| Compound | Space group | Case | Theory | Remark | Result |
|---|---|---|---|---|---|
| Si | Fd-3m | Mg on Si's site at the perfect screw dislocation, Burgers vector 1/2⟨110⟩, line along ⟨110⟩, core structure: glide set, reconstructed with a double period, one defect per 15.4 Å of line | HSE06 on r²SCAN geometries | not checked against measurements | lowest-formation-energy charge state in the dislocation core, EF at midgap 0.00 e; most stable charge state in the bulk with the Fermi level at mid-gap -1 e; core-site defect level (0/-1) above bulk Ev 0.79 eV; charge transition level ε(+1/0) in the bulk, relative to the VBM 0.24 eV; charge transition level ε(0/-1) in the bulk, relative to the VBM 0.45 eV; charge transition level ε(-1/-2) in the bulk, relative to the VBM 0.81 eV |
| amorphous InGaZnO4 of low density (5.24 g/cm³) | - | O vacancy with one H 3.8 Å away (charge 0; as H on metal; the missing O was bonded to 1 In and 2 Zn; the metals nearest to the vacant site are Zn at 1.8 Å, In at 1.9 Å, Zn at 2.1 Å, Zn at 2.5 Å and Zn at 3.2 Å) | LAK on r²SCAN geometries | not checked against measurements; a learned potential made the glass; this form is never the stable one in HSE06 | overall ESR hyperfine broadening from In, Ga and H nuclei (standard deviation σ) 95.9 mT; root-mean-square width of the entire electron spin resonance spectrum arising from indium, gallium and hydrogen hyperfine interactions (neglecting the nucleus that broadens it most) 9.1 mT; effective fraction of the ~170-atom cell over which the spin is delocalised (participation ratio) 0.056 |
| (P, Li) co-doped anatase TiO₂ (3 P_Ti + 1 Li_Ti in 16 f.u.) | - | lowest arrangement found, stress-free, space group P1 | HSE06 on r²SCAN+rVV10 geometries | not checked against measurements | calculated band-gap energy 4.13 eV |
| Pd₂Si | #189 | Fe2P-type structure, in shear on (01-10) along [0001], other stresses relaxed | r2SCAN | past the first instability in r2SCAN | separation of the neighboring palladium atoms pulled apart most when sheared to 18.4% strain 3.458 angstrom; separation of the neighboring palladium atoms pulled apart most when sheared to 19.2% strain 3.618 angstrom; separation of the neighboring palladium atoms pulled apart most when sheared to 21% strain 3.836 angstrom |
| the reaction SiClCH3* → CH3* + SiCl* on Si-terminated Mo5Si3(110) | - | - | r²SCAN+rVV10//rev-vdW-DF2 | the same calculation in rev-vdW-DF2 missed its lab check | Ea from the adsorbed reactant 1.65 eV |
| SiCl₃ on the Si/Ti-terminated (0001) surface of Ti₅Si₃ | - | - | rev-vdW-DF2 | the program warned about an electronic state | shortest Cl–Ti bond length between adsorbate and surface 2.66 angstrom; shortest Si–Ti bond length between adsorbate and surface 2.58 angstrom; Cl–Si bond length in the adsorbate 2.15 angstrom |
| bare Cu(110) substrate | - | ordered monolayer of the amine C10H6F17N (R-NH2 → RNH2*, R = 1H,1H,2H,2H-perfluorodecyl), 3.19 molecules per nm², 2 per cell | r²SCAN+rVV10 on rev-vdW-DF2 geometries | this kind of calculation missed its lab check; such changes were mostly too negative; a thicker slab binds a little more weakly | ΔWF upon coating -1.12 eV |
| dissociation of adsorbed N₂O into adsorbed N₂ and O on CO-precovered Rh(111) (9.9 CO per nm²) | - | 1.01 nm² cell | harmonic transition-state theory on optB88-vdW//rev-vdW-DF2 | the same calculation in rev-vdW-DF2 missed its lab check on clean surfaces' barriers; the saddle is mainly another motion than the bond's breaking | log10(kf/s⁻¹) at 200 °C 3.4; log10(kf/s⁻¹) at 300 °C 4.9; log10(kf/s⁻¹) at 400 °C 5.9; log10(k_rev/s⁻¹) at 300 °C, per site at unit coverages -11.3; log₁₀ of the reaction probability per gas-surface collision at 300 °C, without blocking by the layer -5.9 |
| a-SiO₂-coated a-InGaZnO₄ (model structure 2) | - | O atom (bonded to 3 Si at 1.77 to 1.78 Å; 2.0 Å from the defect's centre; 5.9 Å into the amorphous SiO2 from the interface) at an O vacancy (charge +2; 5.7 Å into the amorphous SiO2 from the interface) in a stack | HSE06 ΔSCF | atoms' shifts narrowly missed their lab check; one small model of the interface; atoms move off their sites | O 1s core-level shift (CLS) referenced to the same atom in the defect-free cell 3.64 eV |
| alpha-Al2O3 | R-3c | As on O's site, net spin 0 μB at charge +5 and 1 μB at charge +4 | r2SCAN | it has rearranged away from the named sites; an unsure charge correction; such energies were too low in their lab check | vertical emission energy for radiative electron capture at charge state +5 4.52 eV; Franck-Condon photoionization energy for electron release from charge +4 6.96 eV; Eem^vert (h⁺ capture, initial q = +4) 0.20 eV; vertical photoionization energy for hole emission from charge state +5 2.63 eV |
| Ru(101̄0) with its terrace covered by 1.1 F per nm² | - | etch step *RuO2 + *F → RuO2F(g) (the Ru is an adatom, and takes F from the terrace), 0.92 nm² cell | RPBE//r²SCAN+rVV10 | not checked against measurements; its electronic state is in doubt; r2SCAN+rVV10's magnetism here may be an artefact; the open-shell product is less sure | reaction energy including product desorption 4.83 eV; desorption energy of the product molecule 4.45 eV |
| VN | P-6m2 | Ti migration by the interstitial mechanism | r2SCAN | not checked against measurements | ΔE (true interstitial − most stable form, on a host atom's site) 1.02 eV |
| hydroxylated (111) surface of bixbyite-type Y₂O₃, bearing 3.1 bridging OH groups per square nanometre | - | reaction O-Y(MeCp)2* + H2O → O-Y(MeCp)(OH)* + MeCpH (co-reactant's ligand exchange; following O-H* + Y(MeCp)3 → O-Y(MeCp)2* + MeCpH; the grafted Y is bonded to one O and one OH of the surface), 1.94 nm² cell | r²SCAN+rVV10 | - | d(H–C) at the TS (bond formed) 1.28 angstrom; d(Y–O) at the TS (bond formed) 2.15 angstrom; d(O–H) at the TS (bond cleaved) 1.41 angstrom; length of the shortest of 5 scissile Y–C bonds in the TS geometry 2.93 angstrom; length of the longest of 5 scissile Y–C bonds in the TS geometry 3.91 angstrom; lower bound on the imaginary frequency of the transition state 732 cm⁻¹ |
| Zn occupying Al sites at the (211) twin boundary of θ-CuAl₂ | - | substituting for Al 1.1 Å from the boundary plane, one solute atom per 0.74 nm² | r2SCAN | not checked against measurements | E_seg vs. substitutional solute in bulk CuAl₂ (E_seg < 0: segregation favored) -0.16 eV |
| Nb self-diffusion along the Σ5 (210)[001] symmetric tilt grain boundary in bcc Nb | - | - | RPBE | the same calculation in r2SCAN missed its lab check; may depend on the cell's width | Q = E_f + Em along [12̄0] (E_f = 0 if no defect must form) 2.28 eV; activation energy in the easiest direction minus the bulk value -2.42 eV |
| surface-hydroxylated m-HfO₂(1̄11) (2.3 OH_t and 2.3 OH_br per nm²) | - | adsorbed product of the step O-H* + O-Hf(OtBu)3* → (O)2Hf(OtBu)2* + tBuOH (earlier: Hf(OtBu)4 binds at O-H and loses OtBu as tBuOH), coverage 0.76 per nm² | r²SCAN on r²SCAN+rVV10 geometries | the product may have lower forms | adsorbate-induced vacuum level shift relative to the adsorbate-free surface -0.53 eV |
| zinc-blende InP | F-43m | Mg on In's site next to P on In's site, charge -1, C1 symmetry, atom: the defect's P, with 3 P as neighbours | r2SCAN | further local modes may be missing | largest wavenumber from the one-atom partial Hessian (rest of the lattice frozen) 327 cm⁻¹; ν̃_E (intermediate-stiffness axis, all other atoms fixed) 311 cm⁻¹; Einstein wavenumber along the softest principal axis (all other atoms fixed) 228 cm⁻¹ |
| fourth TS on the aqueous pathway for F⁻-induced Ge–O bond cleavage in the Ge(OH)–OGeOH cluster representing GeO | - | 3 further explicit waters, etchant at 1 mol/L, associative path; at this point: Ge-F forms and Ge-O breaks | ωB97M-V/SMD//B3LYP-D4 | - | WBI of the Ge–O bond to the leaving group 0.33; intrinsic atomic orbital partial charge on the central germanium atom 0.83 e; IAO-derived partial atomic charge on the O being displaced -0.77 e; Ge-F WBO (bond being formed) 0.10 |
| amorphous phase of In-Ga-Zn-O with 2:3:1 cation stoichiometry | - | O atom (bonded to 2 In and 1 Zn; 3.47 Å from the defect) at interstitial H (charge +1; as a hydroxyl; nearest metals Zn at 2.3 Å, Ga at 2.6 Å, In at 2.6 Å, In at 2.7 Å and Ga at 2.9 Å) | r2SCAN | such values missed their lab check; a learned potential made the glass | electric quadrupole coupling constant C_Q of the O-17 nucleus -2.44 MHz; electric field gradient asymmetry parameter 0.59 |
| H₃O⁺-assisted acid hydrolysis of the Ge-Ge σ bond in Ge(OH)₃-GeH₃ in water (cluster model of germanium) | - | 3 further explicit waters, etchant at 1 mol/L, associative path | ωB97M-V/C-PCM//B3LYP-D4 | this method missed its lab check; probably too high, as the hydronium must stay beside the bond | ΔGRC relative to isolated reactants (T = 25 °C) 14.7 kJ/mol; first transition-state free energy with respect to infinitely separated reactants (germanium–oxygen bond formation and hydrogen transfer, 25 °C) 37.8 kJ/mol; ΔG of the first intermediate (adduct) vs. separated reactants at 25 °C 40.7 kJ/mol; free energy of the second transition state (Ge–Ge bond breaking, 2 hydrogen transfers) with respect to the isolated reactants at 25 °C 229.6 kJ/mol; free energy of intermediate 2, with the bond cleaved and a new group on the centre, relative to the isolated reactants at 25 °C 235.2 kJ/mol; ΔGPC relative to isolated reactants (T = 25 °C) 51.7 kJ/mol |
| amorphous phase of In-Ga-Zn-O with 1:1:2 cation stoichiometry | - | Zn atom (bonded to 4 O; 3.90 Å from the defect) at an O vacancy holding one H (charge +1; as H on metal; the missing O was bonded to 2 Ga and 1 Zn; nearest metals Ga at 1.7 Å, Zn at 2.1 Å, Ga at 2.4 Å, Zn at 3.5 Å and Zn at 3.6 Å) | LAK on r²SCAN geometries | such values missed their lab check; a learned potential made the glass | ⁶⁷Zn C_Q -15.1 MHz |
| N vacancy near the interface of SiO₂ on the polar faces of Al₀.₂₅Ga₀.₇₅N | - | 5.8 Å into the Al0.25Ga0.75N from interface 2, the N face, (000-1), of Al0.25Ga0.75N against SiO2, at a site bonded to 2 Al + 2 Ga | HSE06 | one site in one model; this method missed its lab check | isotropic part of the 69Ga hyperfine tensor at the atom with the largest spin, charge state 0 1514.0 MHz |
| zinc blende GaAs | #216 | Ga(As)–Va(As) pair, charge +1, atom: Ga with 3 Ga at 2.42 to 2.48 Å, part of the defect | PBEsol ΔSCF on r²SCAN geometries | such values missed their lab check, which had only other elements; one k-point can split like atoms by about 0.3 eV; less sure, as charge may have moved towards the hole | change in gallium 2p binding energy from its perfect-crystal value -0.36 eV |
| amorphous In-Ga-Zn oxide (In:Ga:Zn = 10:1:1) | - | O atom (bonded to 4 In; 3.97 Å from the defect) at interstitial H (charge -1; as a hydroxyl; nearest metals Ga at 2.5 Å, In at 2.7 Å, In at 2.9 Å, In at 2.9 Å and In at 2.9 Å) | LAK on r²SCAN geometries | such values missed their lab check; a learned potential made the glass; metals trap two of the electrons, and in HSE06 such forms are almost never as stable as charge +1; the sign means little, as η is near 1 | electric quadrupole coupling constant C_Q of the O-17 nucleus 2.21 MHz |